the Si adatom on Ni/Si-terminated δ-Ni2Si(101), ideal cut, lowest-energy termination | DFT-r2SCAN (remark: not checked against measurements; a lower path may exist) | Vineyard attempt frequency (across [010]): 33 THz | magnitude of the saddle's imaginary frequency (across [010]): 1.9 THz